Calculated properties

[r²SCAN] CuCr2Se3Cl in R-3m: largest atomic magnetic moment = 2.93 μB, saturation magnetization = 0.48 T, energy change from FM to the most stable non-FM ordering = 13 meV per magnetic atom; vs experimental value: CuCr2Se3Cl (spinel, Fd-3m): saturation moment per atom = 0.629 μB
[r²SCAN+rVV10] BaCdAl in Pnma: magnetic moment per atom = 0.00 μ_B/atom
[rev-vdW-DF2] Cs₂Se in P4/mmm: mass density = 3.88 g/cm³, decomposition energy (negative if stable) = 96 meV per atom; vs experimental value: Cs2Se (phase not stated): density = 4.39 g/cm³ (pycnometric)
[r²SCAN+U] Li3Ni2In3O8 in C2: enthalpy of formation = -1.80 eV/atom
[r²SCAN] CdI2-type MnO₂: computed bandgap = 1.92 eV; vs experimental value: MnO2 (pyrolusite, P42/mnm): band gap = 0.25 eV
[PBE] La₂O₂(CN₂) in P3̄m1: magnetic moment per atom = 0.00 μ_B/atom
[r²SCAN] AcS in Fm3̄m: mass density = 7.59 g/cm³, cohesive energy per atom = 5.54 eV/atom, density of states at the Fermi level = 0.535 per eV per atom
[HSE06] NaBiHf2O6 in C2/m: computed bandgap = 4.31 eV
[PBE] Sc₃Ni₄Sb₃ in P3m1: magnetic moment per atom = 0.00 μ_B/atom
[r²SCAN] SrCa2BiN in Pmma: modulus of elasticity in shear = 46.5 GPa, E-modulus = 109 GPa
[r²SCAN+U] CoSnO₃ in R3c: mass density = 6.64 g/cm³, decomposition energy (negative if stable) = 11 meV per atom
[r²SCAN] inverse Heusler Fe₂NiSi: mass density = 7.41 g/cm³, decomposition energy (negative if stable) = 13 meV per atom, cohesive energy per atom = 4.97 eV/atom, density of states at the Fermi level = 0.43 per eV per atom
[r²SCAN+rVV10] KLiSe in P4/nmm: magnetic moment per atom = 0.00 μ_B/atom
[r²SCAN] Rb2WO4 in C2/m: mass density = 4.86 g/cm³, decomposition energy (negative if stable) = -122 meV per atom, cohesive energy per atom = 5.34 eV/atom
[r²SCAN+U] CoFeF6 in P2/c: computed bandgap = 2.36 eV
[r²SCAN+rVV10] ClO₂F in P1̄: mass density = 2.36 g/cm³, decomposition energy (negative if stable) = 6 meV per atom, cohesive energy per atom = 2.29 eV/atom